First-principles data

1. dirubidium trimolybdate (Pnma): r²SCAN+U+rVV10 total magnetic moment per atom 0.00 μ_B/atom
2. Ag2GeS3 (P2_1/c): r²SCAN+rVV10 total magnetic moment per atom 0.00 μ_B/atom